Computed values

Compound	Symmetry	Theory	Result
CdHg3ZnS5	R3m	GGA-PBEsol	second-order elastic constant C44 16.01 GPa; ν_VRH 0.370; polycrystalline longitudinal sound velocity 3.641 km/s; polycrystalline shear wave velocity 1.654 km/s; Debye temperature derived from elastic moduli 192.6 K
Y2AgGa	Amm2	HSE03	computed bandgap 0.00 eV